Simulation summary

KScSTe (space group R3m, No. 160) (-1.5% axial strain in the [11-20] direction) was studied in MACE-MPA-0+D3(BJ) (machine-learned potential), where its strain energy per atom equals 1.162 meV per atom and its axial stress under uniaxial loading (tensile positive) equals -0.942 GPa.

Mg2Cd2S3Se (space group Cmmm, No. 65) ((010) biaxial strain, ε∥ = +2%, ε⊥ = 0) was studied in HSE03, where its calculated E_gap equals 0.74 eV.